DFT results

At the ωB97X-D3(BJ) level, the transition state for the gas-phase protolysis reaction In(CH3)3 + HCl → In(CH3)2Cl + CH4 (singlet pathway) shows an In···C separation in the bond undergoing cleavage of 2.29 Å, a MBO(In–C) for the breaking bond of 0.70, a H···Cl separation in the bond undergoing cleavage of 1.44 Å, a MBO(H–Cl) for the breaking bond of 0.63, a forming In–Cl bond length of 2.76 Å and a Mayer bond order of the forming In-Cl bond of 0.33.
At the hybrid DFT (HSE06) level, substitutional H on an O site (H_O) in low-density amorphous InGaZnO4 (5.24 g/cm³) (averaged over sites) (remark: a learned potential made the glass; not checked against measurements; leaves out levels buried in the valence band, so may be too shallow; some of its traps are shallow in r2SCAN, and may ionise in a larger cell) shows a position of the filled Kohn-Sham defect state relative to the CBM, q = -1 of -1.00 eV.
According to r²SCAN+rVV10, one Ne atom in fluorinated silica glass (SiOF) at 7 at.% F (simulated as Si36F8O68) (most favorable site in one cell, center to nearest glass atom 3.12 Å before insertion, shortest contact after insertion 3.14 Å for Ne–F, no thermal motion) (remark: the glass is a bond-switching model) has a net atomic charge on Ne (Bader) of -0.01 e, a largest shift in position of a host atom of 0.03 Å and a strain energy of the glass network of 0.00 eV.
At the ωB97M-V//ωB97X-D3(BJ) level, the exchange reaction WF6(g) + AlCl3(g) → WClF5(g) + AlCl2F(g) (remark: not checked against measurements) shows a ΔH of reaction at 298 K of 18.7 kJ/mol, a Gibbs free energy of reaction at 100 °C and 1 bar of 10.2 kJ/mol, a Gibbs free energy of reaction at 200 °C and 1 bar of 7.9 kJ/mol, a Gibbs free energy of reaction at 300 °C and 1 bar of 5.6 kJ/mol and a Gibbs free energy of reaction at 400 °C and 1 bar of 3.3 kJ/mol.
According to r²SCAN+rVV10, the reaction H* + H* → H2(g) (recombinative desorption) at neighbouring atoms of two dimers in one row (Ge-H and Ge-H) on otherwise clean 2×1 surface of fully strained Ge0.875Sn0.125(001) on Ge, in-plane strain −1.9% (lateral cell area of 2.56 nm²) (remark: one random arrangement of the alloy) has a d(H–H) at the TS (bond formed) of 0.95 Å, a TS bond length of the shorter of the two Ge–H bonds that are cleaved of 1.87 Å, a transition-state interatomic distance of the Ge–H bond broken in the reaction, larger of two values of 1.92 Å and a minimum possible magnitude of the imaginary frequency at the saddle point of 268 cm^-1.
According to r²SCAN+rVV10, an unsupported (011) nanosheet comprising 8 cationic layers of orthorhombic Pca21-Hf0.5Zr0.5O2 (c is the polar axis, cation planes alternate between Hf and Zr, per 1×2 cell of 75 Å²: 3 × F⁻ addition on the positive surface, 3 × O-to-F exchange on the negative surface) (remark: not checked against measurements) has an average M–O_3c bond length on the negative polar face of 2.10 Å and an average Bader charge of 3-fold cation-coordinated oxygen at the negatively polarized surface of -1.31 e.
At the r²SCAN+rVV10 level, single Mo atom on suspended single-layer 1H-WS2 with one V_S in the top face (at the top of the penetration barrier) shows a height above the mid-plane of the sheet of 0.34 Å, a QTAIM charge of Mo of 0.76 e, a site-projected moment of Mo (Hirshfeld scheme) of 0.26 μB, a net spin moment of 0 μB, a nearest-neighbour Mo–W distance of 2.33 Å and a nearest-neighbour Mo–S distance of 2.34 Å.
At the PBE0-D3(BJ) level, the gas-phase reaction MoCpEt(CO)3 + H2 → MoCpH(CO)3 + C2H6 (remark: not checked against measurements) shows an enthalpy change of the reaction at 298 K of -98.5 kJ/mol and an entropy change of the reaction at 298 K and 1 bar of 51 J/(mol K).
According to PBE0-D3(BJ), the gas-phase reaction Sn(NEtMe)4 + H2S → Sn(NEtMe)3(SH) + HNEtMe has a modulus of the imaginary harmonic frequency of the transition structure of 708 cm^-1, an interatomic distance between sulfur and hydrogen in the transition state, for the bond that breaks of 1.601 Å, an interatomic distance between tin and nitrogen in the transition state, for the bond that breaks of 2.109 Å, a d(N-H) of the forming bond in the transition state of 1.335 Å and a d(Sn-S) of the forming bond in the transition state of 4.130 Å.
At the harmonic transition-state theory on optB88-vdW//rev-vdW-DF2 level, the reaction Hf(NH2)Br* → Hf(NH2)* + Br* on Hf/N-terminated HfN(100) (remark: the same calculation in rev-vdW-DF2 missed its lab check on barriers; the program warned about an electronic state) shows a log10 of the rate constant of the forward reaction in s⁻¹ at 200 °C of 2.7, a log10 of the rate constant of the forward reaction in s⁻¹ at 300 °C of 4.4, a log10 of the rate constant of the forward reaction in s⁻¹ at 400 °C of 5.6 and a log10 of the site-normalized backward rate constant in s⁻¹ at unit coverages, 300 °C of 12.1.
At the spin-polarized r²SCAN+rVV10 on geometries relaxed without spin level, a shorted ferroelectric capacitor with P4mm PbTiO3(001) meeting the terminal Ru plane of RuAl(001) at both interfaces (monodomain ferroelectric of 17 cation planes with TiO2 terminations, CsCl-type RuAl epitaxially strained to it, atomically sharp interfaces) (remark: the same calculation in r2SCAN+rVV10 missed its lab check; the electrode is strained by up to 8.0%; carriers spilled into the film in r2SCAN+rVV10, so barriers and fields reflect a pinned band edge, not the interface; includes any change in the interface's bonding) shows a ΔΦB for electrons (P away from electrode − P toward electrode) of 0.94 eV.
At the LAK on r²SCAN geometries level, a Ga atom (neighbours O at 1.84, 1.85, 1.86 and 1.95 Å; nearest metal Zn at 2.76 Å; 4.65 Å from the defect) at an O vacancy (charge +1; the missing O was bonded to 1 Ga and 2 Zn; nearest metals Zn at 1.6 Å, Zn at 2.0 Å, Ga at 2.8 Å, Ga at 3.2 Å and Ga at 3.4 Å) in amorphous oxide of Ga and Zn in the atomic ratio 1:1 (remark: not checked against measurements; a learned potential made the glass; the isotropic part lacks core polarization; this form is never the stable one in HSE06) shows an isotropic hyperfine coupling a_iso of gallium-69 of 43.8 MHz, a ⁶⁹Ga hyperfine tensor eigenvalue closest to zero of 42.5 MHz, a ⁶⁹Ga hyperfine coupling Ayy (intermediate-magnitude principal value) of 42.7 MHz and a principal ⁶⁹Ga hyperfine coupling constant of largest magnitude of 46.3 MHz.
At the LAK on r²SCAN geometries level, an In atom (bonded to 5 O; 3.01 Å from the defect) at interstitial H (charge -1; as a hydroxyl; nearest metals Zn at 2.3 Å, Zn at 2.4 Å, In at 2.7 Å, Zn at 2.7 Å and Zn at 2.8 Å) in amorphous oxide of In and Zn in the atomic ratio 1:3 (remark: such values missed their lab check, which had only other elements; a learned potential made the glass; it may ionize in a larger cell; metals trap two of the electrons, and in HSE06 such forms are almost never as stable as charge +1) shows a C_Q (e²qQ/h) of ¹¹⁵In of -95 MHz.
At the DFT (r2SCAN) level, O vacancy (V_O) in an MIM stack of amorphous Al2O3 with TaN(001) electrodes, 4.8 more O atoms/nm² (in a-Al2O3, 9.5 Å from the outermost atomic plane of the electrode at interface 1, coordinated by 2 Al, 8.0×10¹³ cm⁻²) (remark: one site in one model) shows an equilibrium defect charge state at the electrode's Fermi level of 0.00 e and a shortest cross-vacancy Al-Al distance of 2.69 Å.
At the scalar-relativistic Hartree-Fock level, a free pair of neutral aluminum and titanium atoms (lowest electronic state found, relative to the separated-atom limit) (remark: not checked against measurements) shows an interatomic potential at 0.15 Å of 10040.9 eV, an interatomic potential at 0.2 Å of 5744.2 eV, an interatomic potential at 0.25 Å of 3623.0 eV, an interatomic potential at 0.3 Å of 2477.6 eV, an interatomic potential at 0.35 Å of 1737.8 eV and an interatomic potential at 0.4 Å of 1216.1 eV.
According to r²SCAN+rVV10, Co grown pseudomorphically on Nb(110) (1-ML overlayer) has a work function Φ of 3.86 eV, a shortest interfacial bond length to substrate Nb of 2.53 Å, a first-layer Bader charge per atom of -0.33 e, a size of the outermost atomic layer's Hirshfeld spin moment, per atom of 1.79 μB and an εd − EF (top layer) of -1.59 eV.
According to optB88-vdW//rev-vdW-DF2, atomic Ni adsorbed on Al/Ni-terminated NiAl(110) precovered with 2.4 Ni(Cp) per nm² (lateral cell area: 1.64 nm²) (remark: the same calculation in rev-vdW-DF2 missed its lab check on clean surfaces) has a formation energy relative to Ni(s) of 0.52 eV.
At the rev-vdW-DF2//r²SCAN+rVV10 level, the reaction HfCl4 → HfCl3* + Cl* at a full inhibitor layer of butylphosphonic acid (bound by BuPO3H2 + OH* → PC4H10O3* + H2O; 5.6 per nm²) on Cu2O(100) with 5.6 bridging OH per nm² (a model of copper's native oxide) (1.43 nm² cell) (remark: not checked against measurements; a surface atom is drawn up, over an unknown barrier; from a constrained structure, not a true saddle) shows an apparent barrier (transition state vs. separated reactants) of 5.91 eV, an activation energy Ea referenced to the adsorbed state of 6.18 eV and a shift of the transition-state energy by the inhibitor, inhibited less uninhibited surface, each at its best site of 6.72 eV.
At the r²SCAN+rVV10 level, the etch step (*Ge)2(*SiF)GeF → the surface without it + GeF2(g) (GeF2 leaving, with its neighbour's F) on Si0.5Ge0.5(100)-(2×1), with one F on each dimer atom (1.22 nm² cell) (remark: this method missed its lab check on barriers; for the first to leave a perfect terrace; one random arrangement of the alloy) shows a barrier height of 4.01 eV, an ETS − E_intermediate for the reverse step of 0.77 eV and an overall barrier height with desorption, max(Ej − Ei) for state j after state i of 4.56 eV.
At the rev-vdW-DF2 level, Al3Sc(111) slab, Al/Sc-terminated, with adsorbed atomic H shows a shortest interfacial H–Al bond, adsorbate H to surface Al of 1.89 Å and a shortest interfacial H–Sc bond, adsorbate H to surface Sc of 2.03 Å.
According to r²SCAN+rVV10, polar orthorhombic Hf0.5Zr0.5O2 (space group Pca2_1) with 3.12% of the cations replaced by Lu and 3.12% by Ta (zero pressure, one Hf15Zr15LuTaO64 SQS) has a cell volume per cation of 33.52 Å³ and an average polar anion displacement relative to the fluorite structure of 0.287 Å.
At the DD-r²SCAN level, a vacancy of N in Si2N2O (Cmc21) (net spin 0 μB at charge -1 and 1 μB at charge -2) shows a ΔQ (-1/-2) of 1.48 amu^½ Å and a maximum ionic displacement between the -1 and -2 charge states of 0.11 Å.
At the r²SCAN-D4//ωB97X-D3(BJ) level, the gas-phase dissociative electron attachment e⁻ + Se(tBu)Cl → SeCl⁻ + tBu (remark: not checked against measurements) shows a reaction threshold energy from thermochemistry at 0 K of -0.05 eV.
At the RPBE//r²SCAN+rVV10 level, the reaction O-H* + SiMe3(NMe2) → O-SiMe3* + HNMe2 (first ligand exchange) on Si(100)-(2×1), with one OH and one H on each dimer, and every OH on the same side of the row (1.18 nm² cell) (remark: r2SCAN+rVV10 missed its lab check on barriers) shows an Ea (relative to the adsorbed state) of 0.87 eV, an apparent activation energy (TS relative to the separated reactants) of 0.92 eV, a ΔE‡_rev (adsorbed products) of 1.34 eV and an overall kinetic barrier for reaction and desorption (largest cumulative climb between any state and a later one) of 0.92 eV.